Simulation summary

Within DFT (PBE), Ta5ReRu4 [R-3m] is found to have an incompressibility of 250 GPa.
Within r2SCAN meta-GGA, NaZrSb [P4/nmm] is found to have a density ρ of 4.73 g/cc, an energy above the lowest-energy combination of other phases of 161 meV/atom, a cohesive energy E_c of 3.65 eV per atom and a D(E_F) of 0.67 per eV per atom.
Rb3Lu2Br9 [P-3m1] was studied in r2SCAN+rVV10, where its density ρ equals 4.63 g/cc and its cohesive energy E_c equals 3.84 eV per atom.
Ta2ReB2 [P4/mbm] was studied in r2SCAN meta-GGA, where its density ρ equals 15.89 g/cc, its energy above the lowest-energy combination of other phases equals -55 meV/atom, its cohesive energy E_c equals 7.94 eV per atom and its D(E_F) equals 0.29 per eV per atom.